Pd at the coincidence interface of Ru(0001) with Ti-terminated TiN(111), one solute atom per 1.01 nm², matched at 16:13 surface cells, rotated by 13.9°, TiN strained by 0.3% and 0.3%; DFT (r2SCAN) (remark: not checked against measurements; an idealized interface, with no sites tried inside the TiN; the conductor would break within itself first); E_seg^FS, solute from a bulk substitutional site in Ru to the TiN fracture surface (negative = binding): -1.31 eV